Calculated properties

## LaOSe (Cmce), at 600 K
r2SCAN results
cubic anharmonicity of the forces at classical thermal amplitudes as a percentage of the harmonic term: 24
% of heat-carrying phonon scattering from 4ph processes: 15
off-diagonal contribution to lattice thermal conductivity in percent: 20

## Ti2TeSe6 (C2/m)
r²SCAN with spin–orbit coupling results
remark: The undoped crystal's own electrons and holes change the coefficient by 10 μV/K or more up to 10¹⁹ per cm³ at 300 K, up to 10²⁰ at 600 K and up to 10²⁰ at 900 K, and the second set's often at heavier doping and lower temperature too. Those values hang on the gap, and on giving electrons and holes the same relaxation time. r2SCAN usually makes a gap too narrow. HSE06 gives these bands a gap of 0.38 eV
thermoelectric power of the undoped crystal at 300 K: 9 μV/K
thermoelectric power of the undoped crystal at 600 K: 8 μV/K
thermoelectric power of the undoped crystal at 900 K: 15 μV/K

## Zr(AsO4)F (C2/m), electron carriers
HSE06 with spin–orbit coupling results
Seebeck coefficient S at T = 600 K and doping concentration 1e+18 cm⁻³: -790 μV/K
Seebeck coefficient S at T = 600 K and doping concentration 1e+19 cm⁻³: -591 μV/K
Seebeck coefficient S at T = 600 K and doping concentration 1e+20 cm⁻³: -394 μV/K
Seebeck coefficient S at T = 600 K and doping concentration 1e+21 cm⁻³: -203 μV/K

## Li4Ca3Si2N6 (C2/m)
r2SCAN results
computed direct band gap: 2.83 eV